MgZn2O3 [P3m1, no. 156], +1% isotropic strain within the (0001) plane
functional: r2SCAN meta-GGA
energy relative to the unstrained cell: 1.882 meV/atom
mean in-plane stress, positive in tension: 2.530 GPa